Computed values

At the r2SCAN+rVV10 level, the reaction GeH4(g) → GeH3* + H* (dissociative adsorption) at neighbouring atoms of two dimers in one row (bare Si and bare Si) on clean (001) surface of silicon with 2×1 periodicity (2.36 nm² surface cell) (remark: not checked against measurements) shows a precursor-state adsorption energy before reaction (negative = bound) of -0.45 eV and a reaction energy relative to the separated reactants, product at the best site found of -2.28 eV.

According to ωB97M-V//r2SCAN+rVV10, the reaction O-SiMe3* + H → O-SiMe2* + CH4 (ligand's removal by a hydrogen atom; following O-H* + SiMe3(NMe2) → O-SiMe3* + HNMe2; the grafted Si is bonded to one O of the surface) on α-cristobalite SiO₂(101) terminated by 4.9 non-geminal single silanol groups per nm² (1.63 nm² surface cell) (remark: not checked against measurements) has a precursor-state adsorption energy before reaction (negative = bound) of 0.00 eV, a reaction energy from separated reactants to separated products of -0.40 eV, a ΔE_rxn from the separated reactants to the adsorbed products, prior to desorption of -0.63 eV and an energy of desorption of the gaseous product of 0.22 eV.